DFT results

compound  system  functional  chlorine-aluminum distance in the transition-state geometry, for the bond that forms [angstrom]  aluminum-fluorine distance in the transition-state geometry, for the bond that forms [angstrom]  r(Al-Cl) at the TS, bond broken [angstrom]  r(F-Al) at the TS, bond broken [angstrom]  lower bound on the magnitude of the transition-state imaginary frequency [1/cm]
α-AlF3(11-20)  ligand transfer F* + AlCl(CH3)2 → Cl* + AlF(CH3)2, which hands Cl to a top Al atom (originally bonded to 5 F), 1.39 nm² cell  r2SCAN+rVV10  2.20  1.83  2.62  1.81  84